Simulation summary

| Compound | Symmetry | Case | Functional | Np surface-atom displacement along the outward normal, referenced to the slab center [angstrom] | P surface-atom displacement along the outward normal, referenced to the slab center [angstrom] |
|---|---|---|---|---|---|
| (100) neptunium phosphide surface | Fm$\bar{3}$m, No. 225 | outermost layer NpP, subsurface NpP | r²SCAN | -0.08 | 0.02 |